Formula  Symmetry  Functional  Remark  Result
Co7BeSi3  R3m  DFT (PBEsol)  the magnetic order is undecided  highest magnetic moment on any atom 1.50 μB; μ_0M 0.49 T; magnitude of the spin polarisation of the Fermi-level density of states 42 %; energy of the lowest non-ferromagnetic order relative to the ferromagnetic state 1 meV per magnetic atom
trigonal CuZn2FeO4  P-3m1  HSE06 hybrid DFT  -  highest magnetic moment on any atom 4.09 μB; μ_0M 0.00 T; energy of the lowest non-ferromagnetic order relative to the ferromagnetic state -4 meV per magnetic atom
hexagonal BaReO3  P63/mmc  HSE06 hybrid DFT  -  highest magnetic moment on any atom 1.31 μB; μ_0M 0.00 T; energy of the lowest non-ferromagnetic order relative to the ferromagnetic state -384 meV per magnetic atom
rhombohedral WSb2Se5  R3m  r2SCAN+rVV10  the magnetic order is undecided  highest magnetic moment on any atom 0.21 μB; μ_0M 0.02 T; magnitude of the spin polarisation of the Fermi-level density of states 13 %; energy of the lowest non-ferromagnetic order relative to the ferromagnetic state 0.0 meV per magnetic atom